First-principles data

TaHfSi (Ima2), in the unit cell of HfZrSi
functional: LDA
density of states within about 0.2 eV of the Fermi level: 0.612 states/eV per atom